Calculated properties

ZrPb2O2Se2 (I4/mmm, tetragonal)
functional: HSE06 hybrid DFT
bulk modulus: 85 GPa

NbZr4N4 (I4/m, tetragonal), in the Ti4NbN4 lattice
functional: MACE-MPA-0 (machine-learned potential)
bulk modulus: 503 GPa